First-principles data

Cu2O(100) with 5.6 bridging OH per nm² (a model of copper's native oxide), reaction C2H3O2* + H2 → AcOH + H* at a full inhibitor layer of acetic acid (bound by AcOH + OH* → C2H3O2* + H2O; 5.6 per nm²), 1.43 nm² cell, gas at 10 Pa by transition-state theory on r²SCAN+rVV10 (remark: this method missed its lab check on layers' densities and losses; a lower path may exist; the reference surface relaxed to a lower form) → Arrhenius parameter E_a for the rate constant from the adsorbed state at 250 °C 0.71 eV, log10(ν / s⁻¹) of the reaction out of the adsorbed state at 250 °C 10.3, log10(k/s⁻¹) from the adsorbed state at 250 °C 3.4, log10(k_−1/s⁻¹) for the reverse step at 250 °C 11.7, log10 of the reactive sticking coefficient at 250 °C -9.9
surface product of Mo(NMe2)4 + O-H* → O-Mo(NMe2)3* + NHMe2 on a-SiO2 with 4.1 OH sites per square nanometer, reaction Mo(NMe2)3* + H2 → MoH(NMe2)2* + HNMe2, 10 Pa gas pressure, 1.45 nm² cell by transition-state theory on HSE06-D3(BJ)//r²SCAN+rVV10 (remark: not checked against measurements; a structure isn't fully relaxed; one patch of a glass that a learned potential made; the adsorbed molecule has a nearly broken bond; the slab has a lower form) → Arrhenius parameter E_a for the rate constant from the adsorbed state at 250 °C 0.79 eV, log10(k/s⁻¹) from the adsorbed state at 250 °C 6.2
bare W(110) slab, reaction Mo(C6H6)2 → C12H11Mo* + H* (by C-H scission), 10 Pa gas pressure, 1.13 nm² cell by transition-state theory on rev-vdW-DF2//r²SCAN+rVV10 (remark: this method missed its lab check on sticking probabilities; crowded by its periodic images; the adsorbed molecule has a nearly broken bond) → Arrhenius parameter E_a for the rate constant from the adsorbed state at 250 °C 1.25 eV, log10(k/s⁻¹) from the adsorbed state at 250 °C 2.7
bare Cu(111), reaction [C6H6N]* + Ru(EtCp)2 → EtCp* + [C6H6N]Ru(EtCp) (Ru(EtCp)2 = bis(ethylcyclopentadienyl)ruthenium) at a full inhibitor layer of aniline (bound by aniline → C6H6N* + ½ H2; 5.4 per nm²), 1.48 nm² cell, gas at 10 Pa by transition-state theory on rev-vdW-DF2//r²SCAN+rVV10 (remark: not checked against measurements; a surface atom is drawn up, over an unknown barrier; from a constrained structure, not a true saddle; with estimated vibrations) → Arrhenius parameter E_a for the rate constant from the adsorbed state at 250 °C 2.87 eV, log10(k/s⁻¹) from the adsorbed state at 250 °C -13.8, log10 of the reactive sticking coefficient at 250 °C -29.0
β-Si3N4(0001) with 6.0 OH and 6.0 NH per nm², reaction O-H* + Mo(C6H6)2 → O-Mo(C6H6)(C6H6·H)*, 1.50 nm² cell, gas at 10 Pa by transition-state theory on rev-vdW-DF2//r²SCAN+rVV10 (remark: this method missed its lab check on sticking probabilities; a lower path may exist; the slab has a lower form) → Arrhenius parameter E_a for the rate constant from the adsorbed state at 250 °C 1.43 eV, log10(k/s⁻¹) from the adsorbed state at 250 °C -1.2, log10(k_−1/s⁻¹) for the reverse step at 250 °C 4.5
a-Al2O3 with a surface OH coverage of 7.2 per nm², reaction O-[C2H6ClSi]* + MoO2Cl2 → O-MoOCl2(O[C2H6ClSi])* at a full inhibitor layer of dichlorodimethylsilane (bound by SiMe2Cl2 + H* → SiC2H6Cl* + HCl; 3.6 per nm²), less one molecule per cell,, 10 Pa gas pressure, 1.11 nm² cell by transition-state theory on ωB97M-V//r²SCAN+rVV10 (remark: not checked against measurements; one patch of a glass that a learned potential made; the slab has a lower form; with estimated vibrations) → Arrhenius parameter E_a for the rate constant from the adsorbed state at 400 °C 0.88 eV, log10(k/s⁻¹) from the adsorbed state at 400 °C 4.8, log10(k_−1/s⁻¹) for the reverse step at 400 °C 2.8, log₁₀ of the forward reaction rate per surface site (s⁻¹) at 400 °C, back reaction ignored -3.4
a-HfO2 with a surface OH coverage of 6.7 per nm², reaction O-H* + Hf(NMe2)4 → O-Hf(NMe2)3* + HNMe2 (Hf(NMe2)4 = tetrakis(dimethylamido)hafnium) at a full inhibitor layer of ethanol (bound by EtOH + OH* → C2H5O* + H2O; 5.9 per nm²), less one molecule per cell,, 10 Pa gas pressure, 1.19 nm² cell by transition-state theory on optB88-vdW//r²SCAN+rVV10 (remark: not checked against measurements; an unconfirmed saddle; one patch of a glass that a learned potential made; with estimated vibrations) → Arrhenius parameter E_a for the rate constant from the adsorbed state at 250 °C 1.02 eV, log10(k/s⁻¹) from the adsorbed state at 250 °C 0.1, log10(k_−1/s⁻¹) for the reverse step at 250 °C 13.0, log10 of the reactive sticking coefficient at 250 °C -9.5
bare Ru(0001), reaction C5H14NSi* + H2 → SiMe3(NMe2) + H* at a full inhibitor layer of (dimethylamino)trimethylsilane (bound by SiMe3(NMe2) → SiC5H14N* + ½ H2; 1.9 per nm²), 1.57 nm² cell, gas at 10 Pa by transition-state theory on rev-vdW-DF2//r²SCAN+rVV10 (remark: r2SCAN+rVV10 missed its lab check on layers' densities and losses; a barrierless path may exist; includes a rearrangement of the surface; the adsorbed molecule has a nearly broken bond) → Arrhenius parameter E_a for the rate constant from the adsorbed state at 250 °C 0.12 eV, log10(k/s⁻¹) from the adsorbed state at 250 °C 11.9
bare TiN(100), reaction [C4H9S]* + Ru(C6H6)(chd) → [C4H9S]Ru(C6H6)* + chd (Ru(C6H6)(chd) = (benzene)(1,3-cyclohexadiene)ruthenium) at a full inhibitor layer of butanethiol (bound by BuSH → C4H9S* + ½ H2; 5.6 per nm²), less one molecule per cell,, 1.78 nm² cell, gas at 10 Pa by transition-state theory on rev-vdW-DF2//r²SCAN+rVV10 (remark: not checked against measurements; a higher saddle may lie on the way; from a constrained structure, not a true saddle; the reference layer relaxed to a lower form; with estimated vibrations) → Arrhenius parameter E_a for the rate constant from the adsorbed state at 250 °C 4.34 eV, log10(k/s⁻¹) from the adsorbed state at 250 °C -28.8, log10 of the reactive sticking coefficient at 250 °C -42.5
bare Mo(110) slab, reaction MoO2Cl2 → MoOCl2* + O* at a full inhibitor layer of aniline (bound by aniline → C6H6N* + ½ H2; 2.6 per nm²), 10 Pa gas pressure, 1.54 nm² cell by transition-state theory on optB88-vdW//r²SCAN+rVV10 (remark: not checked against measurements; the adsorbed precursor is ionized, so this holds only at about one per cell; the inhibitors move aside, over an unknown barrier; with estimated vibrations) → Arrhenius parameter E_a for the rate constant from the adsorbed state at 400 °C 0.62 eV, log10(k/s⁻¹) from the adsorbed state at 400 °C 6.8, log₁₀ of the forward reaction rate per surface site (s⁻¹) at 400 °C, back reaction ignored 2.1